First-principles data

* As4SOSe4 (Cm, monoclinic): PBEsol+D3 (remark: doubtful: it includes the strain energy of another functional's geometry) energy of mixing from As2SSe2 and As2OSe2 in the C2/m structure 24.27 meV/atom